{"formula": "H-terminated Si(111) (initially one H per surface Si) with 0.9 H atoms per nm² replaced by F", "case": "recoil ejection of F from the surface, outermost F coordinated to 1 Si of the surface, one run after a 6.639 eV kick straight out along the normal, lateral cell area 1.15 nm², 0 K", "xc": "r2SCAN molecular dynamics", "magnetic moment within the F's atomic spheres (at 6.88 fs) [μB]": 0.00, "magnetic moment within the F's atomic spheres (at 15.17 fs) [μB]": 0.00, "magnetic moment within the F's atomic spheres (at 24.17 fs) [μB]": 0.00, "magnetic moment within the F's atomic spheres (at 36.17 fs) [μB]": 0.44, "magnetic moment within the F's atomic spheres (at 51.17 fs) [μB]": 0.50}
{"formula": "Si0.5Ge0.5(100)-(2×1):H surface (initially one H per dimer atom) with HF added at a coverage of 0.8 nm⁻²", "case": "recoil ejection of F from the surface, 8.212 eV F recoil perpendicular to and away from the surface, site 0.76 Å below the outermost atom, 1 F–Si surface bond, cell area 1.22 nm², 0 K, one run", "xc": "r2SCAN molecular dynamics", "magnetic moment within the F's atomic spheres (at 6 fs) [μB]": 0.00, "magnetic moment within the F's atomic spheres (at 12.54 fs) [μB]": 0.00, "magnetic moment within the F's atomic spheres (at 18.66 fs) [μB]": 0.00, "magnetic moment within the F's atomic spheres (at 27.06 fs) [μB]": 0.00, "magnetic moment within the F's atomic spheres (at 37.56 fs) [μB]": 0.32, "magnetic moment within the F's atomic spheres (at 49.56 fs) [μB]": 0.42}
{"formula": "rearranged form of amorphous SiO2 with F", "case": "recoil ejection of F from the surface, outermost F coordinated to 1 Si of the surface, one run after a 8.741 eV kick straight out along the normal, lateral cell area 1.45 nm², 0 K", "xc": "r2SCAN molecular dynamics", "remark": "a learned potential made the glass", "magnetic moment within the F's atomic spheres (at 5.93 fs) [μB]": 0.00, "magnetic moment within the F's atomic spheres (at 12.92 fs) [μB]": 0.00, "magnetic moment within the F's atomic spheres (at 21.68 fs) [μB]": 0.30, "magnetic moment within the F's atomic spheres (at 32.79 fs) [μB]": 0.55, "magnetic moment within the F's atomic spheres (at 46.16 fs) [μB]": 0.61, "magnetic moment within the F's atomic spheres (at 61.28 fs) [μB]": 0.60}